{"compound": "Zn5S2Se2Te", "space_group": "#160", "system": "+1.6% biaxial strain in the (0001) plane, other dimensions held", "method": "PET-OMat-S (machine-learned potential)", "total energy per atom referenced to zero strain [meV/atom]": 4.786, "average in-plane stress (tensile positive) [GPa]": 1.977}
{"compound": "LaZrBr2", "space_group": "R3m", "system": "-0.5% biaxial strain in the (0001) plane", "method": "PBE+D3(BJ)", "calculated energy gap [eV]": 0.0}